With r²SCAN-D4//ωB97X-D3(BJ), we obtain for the gas-phase dissociative ionization e⁻ + NEtMe2 → CH3N(CH2)CH2CH3⁺ + H + 2 e⁻ (parent molecule: ethyldimethylamine) a thermochemical reaction threshold ΔE(0 K) of 9.22 eV.
Calculations on the gas-phase dissociative electron attachment e⁻ + AlMe2(NMe2) → AlMe2⁻ + NMe2 with CCSD(T)//ωB97X-D3(BJ) (remark: not checked against measurements) yield a thermochemical reaction threshold ΔE(0 K) of 3.17 eV.
With r²SCAN-D4//ωB97X-D3(BJ), we obtain for the gas-phase ion-pair dissociation e⁻ + TiOI → TiO⁺ + I⁻ + e⁻ (remark: not checked against measurements) a thermochemical reaction threshold ΔE(0 K) of 7.23 eV.
With r²SCAN-D4//ωB97X-D3(BJ), we obtain for the gas-phase dissociative electron attachment e⁻ + AsHCl2 → AsCl2 + H⁻ (remark: not checked against measurements) a thermochemical reaction threshold ΔE(0 K) of 1.98 eV.
With B2GP-PLYP-D3(BJ)//ωB97X-D3(BJ), we obtain for the gas-phase dissociative electron attachment e⁻ + SiCl2I → SiCl2 + I⁻ (remark: not checked against measurements) a thermochemical reaction threshold ΔE(0 K) of -1.46 eV.
With PBE0-D3(BJ)//ωB97X-D3(BJ), we obtain for dissociative electron capture by gaseous GeH<sub>3</sub>(CF<sub>3</sub>) to form the GeH<sub>3</sub>⁻ anion and neutral CF<sub>3</sub> (remark: not checked against measurements) a thermochemical reaction threshold ΔE(0 K) of 1.53 eV.
Calculations on the gas-phase ion-pair formation e⁻ + Fe(CO)(NO)2 → Fe(NO)2⁻ + CO⁺ + e⁻ with B2GP-PLYP-D3(BJ)//ωB97X-D3(BJ) (remark: not checked against measurements) yield a thermochemical reaction threshold ΔE(0 K) of 13.77 eV.
With r²SCAN-D4//ωB97X-D3(BJ), we obtain for the gas-phase dissociative ionization e⁻ + InMe(OSiH3) → In(OSiH3)⁺ + CH3 + 2 e⁻ (remark: not checked against measurements) a thermochemical reaction threshold ΔE(0 K) of 9.62 eV.
With B2GP-PLYP-D3(BJ)//ωB97X-D3(BJ), we obtain for the gas-phase electron-impact dissociative ionization e + AsF<sub>2</sub>Cl → AsFCl⁺ + F + 2e (remark: not checked against measurements) a thermochemical reaction threshold ΔE(0 K) of 13.49 eV.
Calculations on the gas-phase dissociative electron attachment e⁻ + RuH(PF3)4 → RuH(PF3)3 + PF3⁻ with ωB97M-V//ωB97X-D3(BJ) (remark: not checked against measurements) yield a thermochemical reaction threshold ΔE(0 K) of 2.10 eV.
Calculations on the dissociation of an isolated ZnHBr molecule into ZnH and Br⁻ upon capture of a free electron with CCSD(T)//ωB97X-D3(BJ) (remark: not checked against measurements) yield a thermochemical reaction threshold ΔE(0 K) of 0.88 eV.
Calculations on the gas-phase dissociative ionization e⁻ + TaCl5(SMe2) → TaCl4(SMe2) + Cl⁺ + 2 e⁻ with r²SCAN-D4//ωB97X-D3(BJ) (remark: not checked against measurements) yield a thermochemical reaction threshold ΔE(0 K) of 16.80 eV.
With B2GP-PLYP-D3(BJ)//ωB97X-D3(BJ), we obtain for the gas-phase dissociative electron attachment e⁻ + In(NHMe)3 → In(NHMe)2⁻ + NHMe (remark: not checked against measurements) a thermochemical reaction threshold ΔE(0 K) of 0.78 eV.
With B2GP-PLYP-D3(BJ)//ωB97X-D3(BJ), we obtain for the dipolar dissociation (DD) channel e⁻ + V(OH)<sub>2</sub> → [OH]⁻ + [V(OH)]⁺ + e⁻ (gas phase) (remark: not checked against measurements) a thermochemical reaction threshold ΔE(0 K) of 10.26 eV.
Calculations on the gas-phase dissociative ionization e⁻ + GeCl2(PMe3) → GeCl2⁺ + PMe3 + 2 e⁻ with ωB97M-V//ωB97X-D3(BJ) (remark: not checked against measurements) yield a thermochemical reaction threshold ΔE(0 K) of 11.20 eV.
Calculations on the reaction ZnCl<sub>2</sub>(NH<sub>3</sub>)(g) + e⁻ → ZnCl(NH<sub>3</sub>)⁻(g, weakly bound fragment complex) + Cl(g) with CCSD(T)//ωB97X-D3(BJ) (remark: not checked against measurements) yield a thermochemical reaction threshold ΔE(0 K) of 2.93 eV.
With CCSD(T)//ωB97X-D3(BJ), we obtain for the dissociation of an isolated H<sub>2</sub>NO molecule into HNO and H⁻ upon capture of a free electron (remark: not checked against measurements) a thermochemical reaction threshold ΔE(0 K) of 1.89 eV.
With CCSD(T)//ωB97X-D3(BJ), we obtain for the gas-phase dissociative ionization e⁻ + SiCl3(NH3) → SiCl3 + NH3⁺ + 2 e⁻ (remark: not checked against measurements) a thermochemical reaction threshold ΔE(0 K) of 10.40 eV.
Calculations on the gas-phase dissociative electron attachment e⁻ + TiF4(NH3) → TiF3(NH3)⁻ (as loosely held pieces) + F with ωB97M-V//ωB97X-D3(BJ) (remark: not checked against measurements; a ground state's spin is unsure; spin-contaminated) yield a thermochemical reaction threshold ΔE(0 K) of 5.03 eV.
Calculations on the gas-phase ion-pair formation e⁻ + SbCl2(OMe) → SbCl2⁻ + OCH3⁺ (rearranged) + e⁻ with PBE0-D3(BJ)//ωB97X-D3(BJ) (remark: not checked against measurements; a ground state's spin is unsure) yield a thermochemical reaction threshold ΔE(0 K) of 8.50 eV.
Calculations on the gas-phase electron-impact dissociative ionization e + GeFBr<sub>3</sub> → GeFBr<sub>2</sub>⁺ + Br + 2e with B2GP-PLYP-D3(BJ)//ωB97X-D3(BJ) (remark: not checked against measurements) yield a thermochemical reaction threshold ΔE(0 K) of 11.67 eV.
With B2GP-PLYP-D3(BJ)//ωB97X-D3(BJ), we obtain for the gas-phase dissociative ionization e⁻ + Sn(OH)(acac) → Sn(acac) + OH⁺ + 2 e⁻ (acac: acetylacetonato) (remark: not checked against measurements) a thermochemical reaction threshold ΔE(0 K) of 16.99 eV.
With r²SCAN-D4//ωB97X-D3(BJ), we obtain for the gas-phase dissociative ionization e⁻ + Hf(SiMe3)(OMe)3 → Hf(OMe)3⁺ + SiMe3 + 2 e⁻ (remark: not checked against measurements) a thermochemical reaction threshold ΔE(0 K) of 8.57 eV.
With CCSD(T)//ωB97X-D3(BJ), we obtain for the gas-phase dissociative ionization e⁻ + CrO2HEt → CrO2H + C2H5⁺ + 2 e⁻ (remark: not checked against measurements; some of this molecule's thresholds have a large triples correction) a thermochemical reaction threshold ΔE(0 K) of 10.86 eV.